Simulation summary

Q: What does PBEsol on r²SCAN+rVV10 geometries give for perovskite BaTiO3 with 1 Sc for Ti and 1 F for O in 8 formula units (lowest arrangement found, stress-free, space group Cm, pseudocubic axes a ≤ b ≤ c) (remark: not checked against measurements)?
A: The mean Born dynamical charge of fluorine in the a direction is -1.42 e, the average Born effective charge of F along the b axis is -1.42 e and the ⟨Z*_cc⟩ of F is -2.32 e.